Compound	System	Theory	Remark	Result
t-Hf₀.₅Zr₀.₅O₂ (110) slab in vacuum (P42/nmc, 5 cation layers)	indexing cell: 3.6 × 3.6 × 5.2 Å, cation order: alternating Hf/Zr planes, adsorbates: none	one-shot HSE06 on r2SCAN+rVV10 orbitals and geometries	not checked against measurements; the film left that phase as it relaxed, and what it became depends on the search	surface excess energy per unit area relative to the parent crystal, averaged over both sides 1.142 J/m2; energy with respect to the bulk monoclinic (P21/c) phase 499.9 meV per cation
t-ZrO₂ (001) slab in vacuum (P42/nmc, 6 cation layers)	top and bottom surfaces each with 1 H₂O added per 26 Å², Miller indices of the 3.6 × 3.6 × 5.2 Å cell	r2SCAN+rVV10	not checked against measurements; the film left that phase as it relaxed, and what it became depends on the search	surface excess energy per unit area relative to the parent crystal and gaseous H₂O at 0 K, averaged over both sides 0.421 J/m2; energy with respect to the bulk monoclinic (P21/c) phase and isolated H₂O at 0 K 174.0 meV per cation
free-standing (001) slab of polar orthorhombic (Pca21) HfO₂ with 6 cation layers	polar direction c, O → 2 F exchanges at a density of 1 per 26 Å² per surface, face signs follow the as-cut polarization	HSE06 on r2SCAN+rVV10 geometries	not checked against measurements; the film left that phase as it relaxed, and what it became depends on the search	slab excess energy over the bulk crystal and isolated HF and H₂O at 0 K, divided by the combined area of both faces -0.052 J/m2; formation energy relative to bulk monoclinic P21/c and gas-phase HF and H₂O at 0 K 58.2 meV per cation; vacuum level on the side the polarization points toward minus that on the opposite side -0.13 eV
self-supporting (112)-cut sheet of tetragonal anatase (I41/amd) TiO₂ made up of 2 layers of cations	before adsorption	LDA on r2SCAN+rVV10 geometries	not checked against measurements; the film left that phase as it relaxed, and what it became depends on the search	surface excess energy per unit area relative to the parent crystal, averaged over both sides 0.843 J/m2; magnitude of the vacuum potential step across the slab 0.00 eV